Simulation summary

crystal; case; theory; remark; gallium-71 quadrupolar coupling C_Q [MHz]; EFG tensor asymmetry
InGaZnO4 (amorphous, low density, 4.75 g/cm³); "Ga atom (bonded to 4 O; 3.35 Å from the defect) at an O vacancy (charge 0; the missing O was bonded to 2 In and 1 Ga; nearest metals Ga at 1.4 Å, In at 1.7 Å, In at 2.3 Å, Ga at 3.3 Å and Zn at 3.8 Å)"; DFT (r2SCAN); "such values missed their lab check; a learned potential made the glass"; 12.9; 0.64